First-principles data

Calculations on tetrakis(dimethylamido)molybdenum adsorbed on clean Ru(0001) surface (A = 1.01 nm² per cell) with r²SCAN+rVV10 (remark: crowded by its periodic images) yield a nearest-neighbour distance from the molecule's Mo to surface Ru of 2.57 Å, a nearest-neighbour distance from the molecule's N to surface Ru of 2.13 Å, a maximum relative elongation of the molecule's Mo–N bonds on adsorption of 10 % and a sum of the Bader net atomic charges over the adsorbed molecule of -0.12 e.